When tinaksite (K₂NaCa₂TiSi₇O₁₉(OH)) is calculated with r²SCAN, the bulk modulus is 67 GPa.
When apatite-type Ba₅(PO₄)₃F is calculated with r²SCAN, the modulus of rigidity is 30.4 GPa, the modulus of elasticity is 79.7 GPa, the negative ratio of transverse to axial strain is 0.31, the mass density is 4.72 g/cm^3, the bulk modulus of elasticity is 70.5 GPa and the universal elastic anisotropy index is 0.03.
When Co2PS3 (P21) is calculated with r²SCAN, the net magnetization is 0.17 μB per atom.
When Na1 S3 U1 (P2₁/m) is calculated with HSE06, the calculated band-gap energy is 2.14 eV.
We ran r²SCAN on Mn1 Sn1 (P6/mmm) and found that its interband contribution to ε_2 at 0.5 eV is 58, its interband contribution to ε_2 at 0.75 eV is 48, its interband contribution to ε_2 at 1 eV is 40, its interband contribution to ε_2 at 1.25 eV is 35, its interband contribution to ε_2 at 1.5 eV is 28 and its interband contribution to ε_2 at 2 eV is 21.
We ran r²SCAN on GdVO4 (I41/a) and found that its ΔH_f is -3.23 eV/atom.
When Ca1 F6 V1 Zn1 (P3̄1c) is calculated with r2SCAN+U, the m_n* parallel to the (001) plane is 0.57 m_0 and the m_e* along c is 0.61 m_0.
We ran r2SCAN+rVV10 on C₄H₁₂Cu₃N₂₀ (P1̄) and found that its mean net atomic charge of Cu from Bader analysis is 1.12 e, its mean net atomic charge of C from Bader analysis is 0.30 e, its mean net atomic charge of N from Bader analysis is -0.30 e and its mean net atomic charge of H from Bader analysis is 0.12 e.